DFT results

We ran r²SCAN on Ni1 Rh5 Ta2 [Pbam, No. 55] and found that its theoretical energy gap is 0.00 eV. We ran HSE on Cs3 Na1 Np2 Te6 [C2/m, No. 12] and found that its theoretical energy gap is 1.66 eV. When CuMg2GaSe4 [I-42m] is calculated with HSE, the theoretical energy gap is 2.21 eV. When Mg2 Na3 Te6 U1 [C2/m, No. 12] is calculated with HSE, the theoretical energy gap is 1.25 eV. We ran r2SCAN+rVV10 on C<sub>7</sub>H<sub>8</sub>CuIN<sub>2</sub>O [P-1, No. 2] and found that its theoretical energy gap is 1.71 eV. We ran HSE on SnS2 [R-3m] and found that its theoretical energy gap is 2.26 eV. Experimentally, SnS2 (berndtite, P-3m1) has a band gap of 2.1 eV. When C3 Hg1 K1 N3 O3 [Pnma, No. 62] is calculated with r²SCAN, the theoretical energy gap is 3.75 eV. We ran HSE on Ni2TiS3 [P21/m] and found that its theoretical energy gap is 0.00 eV.